Computed values

We ran PBE on ordered ZrGe0.5Si0.5O4 (#35) (same cell size and shape as Zr2TiSiO8) and found that its mean distance to the nearest neighbour is 1.900 Å and its mean distance from the Ge site to its 6 nearest neighbours is 1.966 Å.
We ran PBE on Tl2As2TiS6 (P-3) and found that its computed band gap is 0.86 eV.
When ordered CdS0.75Se0.25 (#215) (+1% strain applied along the [110] axis) is calculated with PBE, the density is 4.792 g/cm³, the mean distance to the nearest neighbour is 2.589 Å, the shortest distance from Cd to its first shell of neighbours is 2.579 Å, the longest distance from Cd to its first shell of neighbours is 2.663 Å and the mean transverse strain is -0.351 %.
We ran rev-vdW-DF2 on ordered ZnS0.5Te0.5 (#115) (under biaxial strain of -2.25% in the (110) plane) and found that its hole mass (harmonic mean over directions) is 0.205 m_e, its energy relative to the unstrained cell is 5.731 meV/atom and its mean in-plane stress, positive in tension is -1.621 GPa.